{"formula": "perovskite (SrTiO3)_4 containing 1 substitutional Zr at Ti positions", "case": "(111) film at +2% biaxial strain, space group P1, pseudocubic axes a ≤ b ≤ c", "xc": "r²SCAN+rVV10", "remark": "not checked against measurements; for one orientation of the dopants; the cell is polar, so this may be a frozen ferroelectric's response; omits the quantum motion that keeps real SrTiO3 non-polar; includes local shifts around the defects", "ionic dipole moment per unit volume from formal charges [μC/cm2]": 16.4}
{"formula": "thermal ALD of Al3Sc on Al/Sc-terminated Al3Sc(111) from ScCp3, then AlH3(N(CH3)3)", "case": "doses: 10 Pa for 2 s then 100 Pa for 10 s, with 5 s purges", "xc": "a mean-field microkinetic model on optB88-vdW//rev-vdW-DF2 (worse than guessing on published processes)", "remark": "this model missed its lab check; the precursor already loosens a ligand as it lands; the model has no sink for the precursor's carbon, so any that stays limits growth; saturation is unsure, as dense layers rebuild the surface; the cycles deposit an excess of the co-reactant's metal, with solid Al4C3 favoured; the co-reactant alone keeps depositing its own metal", "net Al loading per cycle at T = 200 °C [atoms/nm²]": 1.8e+06, "net Sc loading per cycle at T = 200 °C [atoms/nm²]": 0.00}